At the vdW-DF-C09 level, a (100) film of TiCo2Al (about 9 Å thick (on the ordered crystal's own axes), with Mg for the outermost Al) (remark: doubtful: the cells may be in different spin or electronic states, so their differences needn't come from the stated change) shows a net magnetic moment of 0.14 μB per atom.